Simulation summary

BaNCTeCl in P2₁/m, monoclinic by GGA-PBE → electron effective mass 1.64 m_0
SnPtS₄ in P3m1, trigonal, under biaxial strain of -0.8% in the (0001) plane by PBE+D3(BJ) → electron effective mass 0.54 m_0